Simulation summary

amorphous HfO2 with 6.7 OH per nm², full inhibitor layer of p-toluidine (bound by toluidine + OH* → C7H8N* + H2O), 1.19 nm² cell, 4.2 molecules per nm² by r2SCAN+rVV10 (remark: one patch of a glass that a learned potential made; the full layer is unfavourable at 200 °C and 100 Pa) => mean N-Hf bond length to the surface 2.26 Å, mean C-Hf bond length to the surface 2.74 Å, Bader charge of the largest adsorbed moiety of a molecule, averaged over the molecules -0.65 e, change in surface dipole moment per simulation cell from the uninhibited surface (positive when its positive end faces outward) -0.02 e Å